{"formula": "step in which adsorbed CH2CH and adsorbed O react to give adsorbed CH2C and adsorbed OH on Mo(111)", "xc": "harmonic transition-state theory on rev-vdW-DF2", "remark": "this method missed its lab check on barriers", "log10 of the forward reaction rate per site in s⁻¹ at unit coverages and 200 °C": 5.3, "log10 of the forward reaction rate per site in s⁻¹ at unit coverages and 300 °C": 6.7, "log10 of the forward reaction rate per site in s⁻¹ at unit coverages and 400 °C": 7.7, "common logarithm of the rate constant of the back reaction in s⁻¹ per site, at 300 °C and unit coverages": 7.5}
{"formula": "amorphous SiO2 surface with 1.4 free OH/nm²", "case": "etch step (*O)3Si(OH) + HF(g) → (*O)2SiF(OH) + *OH (HF breaking the Si-O back bond, with a neighbouring group of the surface as the proton's relay), Si site with initial Si-O bond lengths of 1.62, 1.63, 1.65 and 1.66 Å, cleavage of the 1.63 Å bond, 1.45 nm² surface cell", "xc": "rev-vdW-DF2//r2SCAN+rVV10", "remark": "not checked against measurements; one patch of a glass that a learned potential made; one site of one small amorphous model; other bonds change too; the surface is metastable, as it has a lower form", "E(product) − E(separated reactants) [eV]": -1.24}
{"formula": "Σ35 (513)[11-2] symmetric tilt grain boundary in rock-salt HfN", "xc": "PBEsol + Landauer transport", "remark": "the same calculation in r2SCAN missed its lab check on pure metals' clean boundaries", "area-specific resistance [fΩ m²]": 0.955, "mean electron reflectivity [%]": 52.4, "Landauer G/A [×10¹⁵ S/m²]": 0.5483}
{"formula": "MoSi2 (moly disilicide)", "sg": "I4/mmm", "case": "isolated [001] nanowire with a diameter of 0.44 nm, made, 9 atoms/cell, cell formula Mo3Si6", "xc": "PBEsol on rescaled r2SCAN geometries", "remark": "this method missed its lab check on elements' work functions; partly reconstructed from the ideal cut", "workfunction ϕ [eV]": 4.27}
{"formula": "chlorine-passivated (2×1) reconstruction of the silicon (001) surface, outside the reaction site", "case": "reaction SiHCl(g) → SiHCl* (addition to dangling bonds; the Si atom bridges the two sites) at the two atoms of one dimer (bare Ge and bare Ge), in-plane supercell area 2.36 nm²", "xc": "r2SCAN+rVV10", "remark": "not checked against measurements", "energy of the product relative to the separated reactants [eV]": -3.05}
{"formula": "H-covered GaN(0001)-2×2 with N adatoms", "case": "reaction Al(CH3)3(g) + H* → Al(CH3)2* + CH4(g) (exchange with a surface group; the molecule's C atom bonds to the surface group's H atom, and the rest of the molecule stays on the surface) at a surface N adatom, 1.05 nm² cell", "xc": "transition-state theory on rev-vdW-DF2//r2SCAN+rVV10", "remark": "not checked against measurements; a lower path may exist", "common logarithm of the barrier-crossing frequency per free site, in s⁻¹, from the gas at 1 Torr and 700 °C": 0.1, "common logarithm of the barrier-crossing frequency per free site, in s⁻¹, from the gas at 1 Torr and 900 °C": 0.3, "common logarithm of the barrier-crossing frequency per free site, in s⁻¹, from the gas at 1 Torr and 1100 °C": 0.4, "log10 of the surface reaction rate constant in s⁻¹, starting from the adsorbed state, at 700 °C": 8.7, "log10 of the surface reaction rate constant in s⁻¹, starting from the adsorbed state, at 900 °C": 9.4, "log10 of the surface reaction rate constant in s⁻¹, starting from the adsorbed state, at 1100 °C": 9.9}
{"formula": "amorphous In-Zn oxide (In:Zn = 5:1)", "case": "In atom (bonded to 5 O; to 6 O without the defect; 2.45 Å from the defect) at an O vacancy (charge +2; the missing O was bonded to 4 In and 1 Zn; nearest metals Zn at 2.2 Å, In at 2.5 Å, In at 2.6 Å, In at 2.7 Å and In at 2.8 Å)", "xc": "LAK on r2SCAN geometries", "remark": "such values missed their lab check, which had only other elements; a learned potential made the glass", "C_Q (e²qQ/h) of ¹¹⁵In [MHz]": 80}
{"formula": "TaN (tantalum(III) nitride)", "sg": "P-6m2", "case": "interstitial F (F_i) diffusion, along the [001] axis of maximum diffusivity", "xc": "PBEsol + harmonic transition-state theory on rescaled r2SCAN geometries and vibrations", "remark": "not checked against measurements; a lower path may have been missed", "log₁₀ D (D in m²/s) at 100 °C": -49.5, "log₁₀ D (D in m²/s) at 400 °C": -30.1, "log₁₀ D (D in m²/s) at 800 °C": -21.1, "diffusion Ea (local Arrhenius slope, 400 °C) [eV]": 3.23, "log10 of the diffusion pre-exponential factor D0 (m²/s) at 400 °C": -5.9}
{"formula": "La dopant on the Hf site at the 180° (010) domain wall in orthorhombic Pca2_1 HfO2", "case": "with the tetragonal pattern reversed and the polar layers in register, which is locally Pbca, charge -1, defect at (0, 0, 0) of the non-polar parent's cell, one defect per 53 Å² of wall, wall moving with oxygen staying in its cation tetrahedron", "xc": "r2SCAN+rVV10", "remark": "not checked against measurements; uncorrected for its images' field, which can attract the wall", "ΔE‡ of the domain-wall step through the defect, easier direction [eV]": 1.969, "Ea for the wall step through the defect, harder direction [eV]": 2.067, "maximum cumulative energy rise as the domain wall passes the defect, easier direction [eV]": 2.338, "overall migration barrier of the domain wall past the defect in the harder direction [eV]": 2.412}
{"formula": "neutral Ne atom interacting with a neutral Mg atom in vacuum", "case": "lowest-energy state found, zero impact parameter, as a function of c.m. collision energy", "xc": "scalar-relativistic Hartree-Fock", "remark": "not checked against measurements", "minimum approach distance at an energy of 1000 eV [angstrom]": 0.3269, "minimum approach distance at an energy of 3000 eV [angstrom]": 0.1947}
{"formula": "gas-phase ion-pair formation e⁻ + GaH2(OiPr) → GaH2⁻ + OiPr⁺ (rearranged) + e⁻", "xc": "r2SCAN-D4//ωB97X-D3(BJ)", "remark": "not checked against measurements", "thermochemical threshold at 0 K [eV]": 8.47}
{"formula": "splitting of chemisorbed SiI2OCH(CH3)2 into adsorbed SiIOCH(CH3)2 and an iodine adatom on Si-terminated C54-type TiSi2(111)", "xc": "harmonic transition-state theory on r2SCAN+rVV10//rev-vdW-DF2", "remark": "the same calculation in rev-vdW-DF2 missed its lab check on barriers", "log₁₀ of the forward rate constant kf (s⁻¹) at 200 °C": 11.1, "log₁₀ of the forward rate constant kf (s⁻¹) at 300 °C": 11.4, "log₁₀ of the forward rate constant kf (s⁻¹) at 400 °C": 11.7, "common logarithm of the rate constant of the back reaction in s⁻¹ per site, at 300 °C and unit coverages": 10.5}
{"formula": "W (110), bare", "case": "reaction HfCp(NMe2)3 → C11H22HfN3* + H* (by C-H scission; HfCp(NMe2)3 = (cyclopentadienyl)tris(dimethylamido)hafnium) at a full inhibitor layer of butylphosphonic acid (bound by BuPO3H2 → PC4H10O3* + ½ H2; 5.4 per nm²), in-plane cell area 1.48 nm²", "xc": "optB88-vdW//r2SCAN+rVV10", "remark": "not checked against measurements; a surface atom is drawn up, over an unknown barrier; from a constrained structure, not a true saddle", "ETS relative to the separated reactants [eV]": 9.11, "Ea from the adsorbed state [eV]": 10.01, "change in transition-state energy on inhibition, inhibited minus uninhibited, most favourable site on each surface [eV]": 11.63}
{"formula": "formation of the SiO⁺/O⁻ ion pair in electron collisions with free SiO2 molecules", "xc": "PBE0-D3(BJ)//ωB97X-D3(BJ)", "remark": "not checked against measurements", "thermochemical threshold at 0 K [eV]": 14.33}
{"formula": "dimerized Si(100) (2×1) with a monolayer of H, one on each dimer atom", "case": "Mg atom (in C5H5Mg; bonded to 5 C, and to Si of the surface) of the adsorbed product of the step Si-H* + MgCp2 → Si-Mg(C5H5)* + CpH, adsorbed at a surface density of 0.85 × 10¹⁴ per cm²", "xc": "HSE06 ΔSCF on r2SCAN+rVV10 geometries", "remark": "not checked against measurements; the product may have lower forms", "core-level Mg 2p3/2 binding-energy shift (relative to Mg bonded to 10 C in gaseous MgCp2) [eV]": -1.25}
{"formula": "gas-phase reaction WHCl5 → WCl4 + HCl", "xc": "CCSD(T)//PBE0-D3(BJ)", "remark": "not checked against measurements", "ΔrH(298 K) [kJ mol⁻¹]": -27.1}